Task: estimate the SevenNet-0 (machine-learned potential) result for monoclinic Ge1 O8 Si1 Zr2 (Pm).
Answer: volume per atom 11.0 A^3/atom

Task: estimate the DFT (PBE) result for Cu3Au-type Ni₃Pt.
Answer: volume per atom 12.2 A^3/atom